Simulation summary

SrCl4 [No. 2] by DFT-HSE06 → calculated smallest direct gap 4.505 eV
SnNi5As2, (001) slab, ~11 Å thick, indexed on the ordered crystal's axes by DFT-HSE06 → calculated band gap 0.00 eV
anti-Ruddlesden–Popper Bi2Ca4O, selenium-for-oxygen substitution (Se_O), 1 out of 5 by r2SCANh → calculated widest gap near the Fermi level 1.706 eV, calculated gap between filled and empty levels 1.706 eV
NiPd2Pt3Co4(110) [No. 123], thickness t = 5.6 Å by DFT-r2SCAN → magnetic moment 1.13 μB per atom